Computed values

When InSnPS<sub>6</sub> (space group R3) is calculated with MACE-MPA-0 (machine-learned potential), the elastic stiffness constant C<sub>44</sub> is 15.43 GPa, the polycrystalline Poisson's ratio ν (Hill average) is 0.314, the polycrystalline longitudinal sound velocity is 4.404 km/s, the polycrystalline transverse sound velocity is 2.295 km/s and the Debye temperature from elastic constants is 276.0 K.